Calculated properties

With DFT-r2SCAN, we obtain for monoclinic Mn₅O₈Ti in C2/m a largest spin moment on one atom of 4.390 μB.

With DFT (LDA), we obtain for an isolated sheet of Cl₃Cr (in-plane ε_xx = ε_yy = +3%) a largest spin moment on one atom of 2.667 μB, an energy relative to the unstrained cell of 8.998 meV/atom and a mean in-plane stress, positive in tension of 1.443 N/m.

Calculations on monoclinic BrClCoH₄O₂ in Cm ((010)-layered antiferromagnetic order) with DFT-PBE yield a largest spin moment on one atom of 2.540 μB and an energy relative to the ferromagnetic start of -5.26 meV per Co atom.

Calculations on NiSnNb2O8 in C2/m with DFT-PBE yield a largest spin moment on one atom of 1.577 μB.

With PBE+U, we obtain for tetragonal AlFeLa₂O₆ in P4/mmm (remark: doubtful) a largest spin moment on one atom of 4.189 μB.

Calculations on hexagonal BrMnN in P6̄m2 with DFT-r2SCAN (remark: not the ground state) yield a largest spin moment on one atom of 4.454 μB.

Calculations on an isolated sheet of Cl₂NiO₂Sn (uniaxial Δa/a_0 = -0.75%, with a the shortest lattice vector) with DFT-PBE yield a largest spin moment on one atom of 1.545 μB, an energy relative to the unstrained cell of 0.422 meV/atom and a uniaxial stress, positive in tension of -0.782 N/m.

Calculations on Mg2CdCo3O6 in R3 with DFT-HSE06 (remark: not the ground state) yield a largest spin moment on one atom of 2.495 μB.